regular silicon-silicon bond near the interface of SiO₂ on Si₀.₅Ge₀.₅(001) biaxially strained to match silicon, 1.6 Å into the Si0.5Ge0.5 from interface 1, total charge 0, reaction: Si-Si + HCl → Si-Cl + H-Si | r2SCAN meta-GGA (remark: one path at one site in one model; more than one step, with one saddle converged; not checked against measurements) | TS energy referenced to the separated reactants, neutral site and gas-phase HCl: 1.85 eV